PBEsol+DMFT gives CdNi6Mn (P4/mmm) a calculated band gap Eg of 0.00 eV.